Calculated properties

ordered In0.5Al0.5Cl3 in C2, uniaxial [100] strain of +1.5% | rev-vdW-DF2 | 50th-percentile optical transition energy: 8.871 eV | strain-induced change in total energy: 0.551 meV/atom | uniaxial stress (+ tensile, − compressive): 0.643 GPa
orthorhombic silicon disulfide, under biaxial strain of -4.5% in the (010) plane | TASK | 50th-percentile optical transition energy: 9.119 eV
V2WO8 in P1 | r2SCAN | 50th-percentile optical transition energy: 5.296 eV
CsInBiH in P3m1 | HSE06 | 50th-percentile optical transition energy: 3.385 eV
LuAlB2O6 in R-3, under biaxial strain of +2.4% in the (0001) plane | r2SCAN | 50th-percentile optical transition energy: 12.03 eV | strain-induced change in total energy: 13.73 meV/atom | mean in-plane stress σ∥ (positive = tensile): 9.997 GPa
Zn3CrO6 in R3 | PBEsol | 50th-percentile optical transition energy: 2.582 eV
AlHf2NbO8 in I-4m2, under biaxial strain of -1.6% in the (001) plane | r2SCAN | 50th-percentile optical transition energy: 8.763 eV | strain-induced change in total energy: 7.994 meV/atom | mean in-plane stress σ∥ (positive = tensile): -6.487 GPa
SbGaO2Se in P4mm, -0.75% biaxial strain in the (001) plane | PBEsol | 50th-percentile optical transition energy: 4.310 eV | strain-induced change in total energy: 1.395 meV/atom | mean in-plane stress σ∥ (positive = tensile): -1.778 GPa
MgPb3Se2Te2 in Cmm2 | PBEsol | 50th-percentile optical transition energy: 2.449 eV
Ca3NiMnO6 in R-3c | PBEsol (remark: not the ground state; doubtful: two programs disagree under PBEsol) | 50th-percentile optical transition energy: 5.639 eV
LaAlTiO5 in C2/c | PBEsol | 50th-percentile optical transition energy: 7.928 eV
ordered Cd0.75Zn0.25S in R-3m, at p = 8 GPa | r2SCAN | 50th-percentile optical transition energy: 5.357 eV
Sr8SnPbO12 in R-3, uniaxial [11-20] strain of +2% | r2SCAN | 50th-percentile optical transition energy: 8.629 eV | strain-induced change in total energy: 1.857 meV/atom | uniaxial stress (+ tensile, − compressive): 1.983 GPa
Sr2ZnPAs in Cmc21, at p = 4 GPa | r2SCAN | 50th-percentile optical transition energy: 3.984 eV
SrTaNO2 in Pmc21, uniaxial [010] strain of +1% | TASK | 50th-percentile optical transition energy: 7.582 eV
B4BiAsSb2 in Amm2, under biaxial strain of +0.8% in the (001) plane | HLE17 | 50th-percentile optical transition energy: 4.590 eV